Simulation summary

According to r2SCAN, diffusion of the N_O-V_O complex in rhombohedral perovskite LaAlO₃ (path: the lowest for long-range travel, charge +1) (remark: rough, as the host's stress is far from linear; a rival form or path lies close; an unconfirmed saddle; it may have changed its form; not checked against measurements) has an Em under [100] uniaxial stress at +1% strain (most favourable orientation) of 1.242 eV.